crystal & symmetry & system & functional & remark & result \\
\hline
amorphous In2O3 & - & O atom (bonded to 4 In; 2.43 Å from the defect) at an O vacancy (charge +2; the missing O was bonded to 3 In; nearest metals In at 2.3 Å, In at 2.3 Å, In at 2.6 Å, In at 3.0 Å and In at 3.5 Å) & r2SCAN & such values missed their lab check; a learned potential made the glass; includes a lasting rearrangement of the glass & electric quadrupole coupling constant C_Q of the O-17 nucleus -3.30 MHz; EFG tensor asymmetry 0.41 \\
Si & - & silicon self-interstitial (Siᵢ), net magnetization 0 μB (q = +2), 1 μB (q = +1) & HISS & one charge is never the lowest (negative U) & generalised configuration coordinate offset ΔQ between the +2 and +1 charge states 3.18 amu^½ Å; maximum ionic displacement between the +2 and +1 charge states 0.53 Å \\
pre-reaction complex for the gas-phase abstraction reaction AlH(CH₃)₂ + O → AlH(CH₂)(CH₃) + OH & - & spin multiplicity 3 & r2SCAN-D4//ωB97X-D3(BJ) & not checked against measurements & 298 K enthalpy referenced to the isolated reactants -196.2 kJ mol⁻¹ \\
CCCH₂CH₂CHO* + O* -> CCCH₂CH₂CO* + OH* on Ir (100) & - & - & optB88-vdW//rev-vdW-DF2 & the same calculation in rev-vdW-DF2 missed its lab check & ΔE‡ from the separately adsorbed reactants 0.44 eV \\
one H2O molecule on free-standing graphene with a trivacancy & - & - & RPBE-D3(0) on r2SCAN+rVV10 geometries & r2SCAN+rVV10 missed its lab check on the few such cases measured; bonds of the sheet break open; one such state, which may not be the lowest & energy of the dissociated, chemisorbed fragments relative to the free molecule -3.24 eV \\
the reaction Mo(PhEt)2* → Mo(PhEt)* + PhEt* on Mo(110) precovered with 9.1 CO per nm² & - & 1.75 nm² cell, PhEt: ethylbenzene & harmonic transition-state theory on optB88-vdW//rev-vdW-DF2 & the same calculation in rev-vdW-DF2 missed its lab check on clean surfaces' barriers; includes a transfer of charge that depends on the cell, and is probably overstated; the path may rise further; only an estimate, as no saddle converged; may be too fast, as any rise to the separated fragments isn't counted & log10 of the rate constant of the forward reaction in s⁻¹ at 200 °C -2.1; log10 of the rate constant of the forward reaction in s⁻¹ at 300 °C 0.2; log10 of the rate constant of the forward reaction in s⁻¹ at 400 °C 1.8 \\
single Al atom on S-deficient freestanding monolayer 1T-ZrS₂, with a closest pair of S atoms removed from the top and bottom surfaces & - & - & rev-vdW-DF2 on r2SCAN+rVV10 geometries & the same calculation in r2SCAN+rVV10 missed its lab check; the empty opening is metastable & ΔE at the most stable site, relative to an adatom on the defect-free sheet 0.00 eV; energy at the through-sheet saddle point with respect to an adatom on the defect-free sheet 0.84 eV \\
α-quartz SiO2(0001) with 9.7 geminal silanols per nm² & - & Si atom (bonded to 2 H, and to O of the surface) of intact adsorbed SiH2, coverage 0.70 per nm² & r2SCAN on r2SCAN+rVV10 geometries & - & Bader charge on Si in the ground state 1.49 e; Bader atomic charge q(Si) in the core-hole final state, hole charge counted 1.24 e; extra electrons in the adsorbate's Bader volumes with the core hole relative to the ground state (overestimate of charge transfer) 0.35 \\
hydroxylated monoclinic HfO2(-111), with 2.3 terminal OH and 2.3 bridging OH per nm² & - & band of the O-H stretch of OH bonded to Hf and Ru (one mode per cell) at the reacting site after the step O-H* + Ru(EtCp)(dmpd) → O-Ru(EtCp)* + Hdmpd (dmpd = 2,4-dimethylpentadienyl), 1.3 nm² cell & rev-vdW-DF2 & not checked against measurements; the product may have lower forms & IIR per cell (E ⊥ surface) 2.4 km/mol \\
amorphous mixed oxide of indium, gallium and zinc in the atomic proportions 1:1:4 & - & O atom (bonded to 1 In and 2 Zn; 3.62 Å from the defect) at an O vacancy with one H 2.1 Å away (charge -1; as H on metal; the missing O was bonded to 1 Ga and 2 Zn; the metals nearest to the vacant site are Ga at 1.5 Å, Zn at 1.6 Å, Zn at 1.9 Å, Ga at 3.3 Å and Zn at 3.4 Å) & LAK on r2SCAN geometries & such values missed their lab check; a learned potential made the glass; it may ionize in a larger cell; metals trap two of the electrons, and in HSE06 such forms are almost never as stable as charge +1 & electric quadrupole coupling constant C_Q of the O-17 nucleus 3.10 MHz \\
V_O–2H complex near the a-Al₂O₃/β-Ga₂O₃(-201) interface & - & 0.7 angstroms inside the Al₂O₃ (amorphous) from interface 2 & HSE06 & one site in one model & net spin magnetic moment in charge state +2 0.00 μB \\
amorphous mixed oxide of indium, gallium and zinc in the atomic proportions 2:1:3 & - & Zn atom (bonded to 4 O; 3.73 Å from the defect) at an O vacancy (charge 0; the missing O was bonded to 1 In and 2 Zn; nearest metals Zn at 1.2 Å, In at 1.8 Å, Zn at 2.5 Å, Zn at 3.3 Å and Zn at 3.3 Å) & HSE06 on r2SCAN geometries & such values missed their lab check; a learned potential made the glass & nuclear quadrupole coupling constant C_Q of ⁶⁷Zn -23.2 MHz \\
m-ZrO₂ & - & interstitial carbon (Cᵢ), spin magnetic moments of 1 and 0 μB in charge states -3 and -4, respectively, metastable in charge state -4 & DD-r2SCAN & one charge is never the lowest (negative U); the same atoms are lower as another defect & transition level ε(4−/3−) measured from the VBM 4.74 eV; transition level ε(4−/3−) measured down from the CBM 1.27 eV \\
amorphous In-Zn oxide (In:Zn = 1:3) & - & 18 In atoms, defect-free, quenched sample 5 & LAK on r2SCAN geometries & such values missed their lab check, which had only other elements; a learned potential made the glass & overall mean magnitude of the ¹¹⁵In NMR quadrupolar coupling C_Q 197 MHz; mean absolute ¹¹⁵In quadrupolar coupling constant C_Q over the 7 sites coordinated by 5 O atoms 200 MHz; mean absolute ¹¹⁵In quadrupolar coupling constant C_Q over the 9 sites coordinated by 6 O atoms 186 MHz \\
heavily Be-doped InAlP₂ (P-4m2) with 6.25% substitution on the In sublattice (6.8×10²⁰ cm⁻³) & - & chemically ordered alloy, periodic neutral impurities, r2SCAN lattice of the undoped host, spin-orbit coupling neglected & TASK on r2SCAN geometries & the same calculation in HSE06 missed its lab check; the band edge that is followed isn't the host's outermost in this method & computed bandgap shift of the undoped host with the same number of holes and a uniform compensating background 0.032 eV \\
originally bare rutile-type GeO₂(110) slab with 2.8 O nm⁻² removed and 2 Br added in place of each & - & surface area of 1.07 nm² per cell & r2SCAN+rVV10 & from a provisional projection; sensitive to the slab's thickness & pre-modification mean ICOHP of the back bonds to O that survive, at surface Ge that becomes bonded to 1 added Br -5.55 eV; average Ge-O back-bond ICOHP after surface modification (unbroken bonds, surface Ge with 1 added Br) -5.53 eV \\
N1 Nb1 & P-6m2, #187 & oxygen diffusing interstitially, fastest diffusion direction [001], 1 bar O₂, dilute limit assumed, compound formation neglected & RPBE + harmonic transition-state theory on rescaled r2SCAN geometries and vibrations & not checked against measurements; a lower path may have been missed & base-10 logarithm of the permeability in atoms per meter per second at 100 °C -32.7; base-10 logarithm of the permeability in atoms per meter per second at 400 °C -10.2; base-10 logarithm of the permeability in atoms per meter per second at 800 °C 0.2 \\
O vacancy decorated with NH near the interface of amorphous SiO₂ on amorphous InGaZnO₄ & - & 3.3 angstroms inside the InGaZnO₄ (amorphous) from interface 1 & HSE06 & one site in one model; the passivant doesn't stay bonded at the defect; includes a wider rearrangement of the stack; an unsure charge correction; its depth differs with its charge; this method missed its lab check & trap energy ET − EV for the +6/+4 transition, with respect to the a-InGaZnO₄ valence band 1.36 eV; trap energy ET − EV for the +4/+2 transition, with respect to the a-InGaZnO₄ valence band 1.62 eV \\
Al diffusion along the symmetric tilt grain boundary of hcp Ru with boundary plane (11-21) and tilt axis [1-100] & - & - & PBEsol & the same calculation in r2SCAN missed its lab check & ΔE_sub of Al relative to the most stable Al state there 0.00 eV; relative stability of the Al_Ru–V_Ru pair (energy above the most stable Al state there) 1.95 eV \\
C1 Ta1 & Fm-3m, #225 & iridium on the carbon site (Ir_C), chemical-potential range limited by precipitation of the pure elements or by vacancies forming spontaneously, without other compounds as competing phases & RPBE on r2SCAN geometries & not checked against measurements & solution energy of Ir under Ta-rich conditions, relative to bulk Ir 4.41 eV; solution energy of Ir under C-rich conditions, relative to bulk Ir 4.82 eV \\
short-circuited TiN(111)/Pca2_1-Hf₀.₅Zr₀.₅O₂(001)/TiN(111) heterostructure with each electrode terminated by its Ti plane & - & 8 cation planes thick, ordered alloy, rock-salt TiN strained to fit the film, abrupt single-domain model, polarization counted from cubic fluorite, with Zr in place of all the outermost cations at its top interface, polarized away from the top interface & r2SCAN+rVV10 & not checked against measurements; the film became distorted at an interface; the reference film became distorted at an interface & Φn(top interface) − Φn(stoichiometric top interface) 0.05 eV \\
reaction Ru(acac)2(CO)2* → Ru(acac)(CO)2* + acac* on Al-terminated RuAl(100) precovered with 1.9 CH3CH(CH2)CH3 per nm² & - & 1.61 nm² cell, acac: acetylacetonate & r2SCAN+rVV10//rev-vdW-DF2 & the same calculation in rev-vdW-DF2 missed its lab check on clean surfaces' barriers; the clean surface was searched harder than the layer & change in transition-state energy from the clean surface, with both energies relative to the gas -0.77 eV \\
ordered Hf₀.₅Zr₀.₅O₂ & Pc, #7 & yttrium on the zirconium site adjacent to nitrogen on the oxygen site (Y_Zr–N_O), polar orthorhombic phase, alternating Hf and Zr (001) planes, +2 charge state, 3-fold coordinated O site, C1 symmetry & RPBE at r2SCAN's lattice & the structure may be metastable in r2SCAN & interatomic distance d_N–O from the defect N, averaged over 2 adjacent O atoms 1.479 Å \\
first intermediate, Ge-Si oxidation of Ge(SiH₃)(OH)₂-SiH₃ (SiGe cluster) by H₂O₂, aq. & - & 6 further explicit waters, etchant at 1 mol/L, multistep oxidation; at this point: with the bond whole & B3LYP-D4/C-PCM & - & Ge–Si distance to the leaving group 2.418 Å \\
Ru1 Si1 & Pm-3m, #221 & yttrium on the silicon site (Y_Si), chemical-potential range limited by precipitation of the pure elements or by vacancies forming spontaneously, without other compounds as competing phases & optB86b-vdW on r2SCAN geometries & not checked against measurements & solution energy of Y under Ru-rich conditions, relative to bulk Y 0.12 eV; solution energy of Y under Si-rich conditions, relative to bulk Y 0.72 eV \\
a single Zn adatom on monolayer 1T-PtSe2 & - & - & HSE06+D3(BJ)//r2SCAN+rVV10 & the same calculation in r2SCAN+rVV10 missed its lab check on metal adatoms & adatom adsorption energy, E_ads = E(slab+atom) − E(slab) − E(atom) -0.334 eV \\
O vacancy plus N close to the interface between Al₂O₃ and the (110) face of In₀.₅Ga₀.₅As & - & at a depth of 0.3 Å in a-Al₂O₃ from interface 1, its boundary with the upper In₀.₅Ga₀.₅As(110) surface & r2SCAN & one site in one model; includes a wider rearrangement of the stack; the carrier is trapped on other atoms nearby; not checked against measurements & E_bind of N (isolated-atom reference, positive = stable against loss of the atom), same charge +1 with and without the atom 5.64 eV \\
amorphous In-Ga-Zn oxide (In:Ga:Zn = 1:3:6) & - & O atom (bonded to 1 In and 3 Zn; 3.11 Å from the defect) at interstitial H (charge -1; as H on metal; nearest metals Zn at 1.7 Å, Zn at 1.7 Å, Ga at 2.9 Å, Zn at 3.1 Å and Ga at 3.4 Å) & r2SCAN & not checked against measurements; a learned potential made the glass; usually not the lowest form at this charge; without the cell's charged background, about 0.2 eV higher per unit of positive charge; with the core hole its sign may differ & initial-state O 1s core-level binding energy shift relative to the O average in the defect-free film -0.21 eV; initial-state chemical shift of the O 1s XPS binding energy from the same atom's defect-free value 0.37 eV \\
bare W(110) slab & - & surface W atom (bonded to H and 10 W, and to Si of the adsorbate; level with the adsorbate-free surface's top heavy atom; one of 3 alike) beside intact adsorbed SiH3(NiPr2), adsorbate coverage of 0.88 per nm² & r2SCAN+rVV10 & partly dissociated, with a bond stretched by over 18%; at best metastable, as a reacted form is lower & bonded W–H distance 1.81 Å; lower end of the W–W bond-length range 2.71 Å; longest W–W bond length 3.23 Å; length of the W-Si bond to the adsorbed species 2.53 Å \\
amorphous In-Ga mixed oxide with a molar In-to-Ga ratio of 1:2 & - & O atom (neighbours Ga at 1.95 Å (which has 5 O), Ga at 1.99 Å (5 O), In at 2.15 Å (5 O), In at 2.49 Å (5 O); 2.69 Å from the defect) at an O vacancy holding one H (charge +1; as H on metal; the missing O was bonded to 3 In and 1 Ga; nearest metals Ga at 1.9 Å, In at 2.1 Å, In at 2.3 Å, In at 2.7 Å and In at 3.6 Å) & r2SCAN ΔSCF & not checked against measurements; a learned potential made the glass; without the cell's charged background, about 0.2 eV higher per unit of positive charge & O 1s BE shift vs. mean O BE of the defect-free film 0.29 eV \\
TMSCl adsorbed on the clean Nb(110) surface & - & associative (non-dissociative) adsorption at 0.81 nm⁻² & r2SCAN+rVV10 & at best metastable, as a reacted form is lower in r2SCAN+rVV10 & deformation energy of the substrate 0.09 eV; adsorbate distortion energy 0.19 eV; interaction energy of the strained adsorbate and surface in the distortion/interaction analysis -1.13 eV; nonlocal dispersion contribution to the adsorption energy -0.44 eV \\
amorphous mixed oxide of indium, gallium and zinc in the atomic proportions 3:2:1 & - & Ga atom (bonded to 4 O; 3.75 Å from the defect) at an O vacancy holding one H (charge -1; as H on metal; the missing O was bonded to 2 In and 1 Ga; nearest metals Ga at 1.9 Å, In at 2.3 Å, In at 2.3 Å, In at 3.3 Å and In at 3.5 Å) & HSE06 on r2SCAN geometries & such values missed their lab check; a learned potential made the glass; it may ionize in a larger cell; metals trap two of the electrons, and in HSE06 such forms are almost never as stable as charge +1 & ⁷¹Ga quadrupole coupling C_Q (eQV_zz/h) 8.3 MHz \\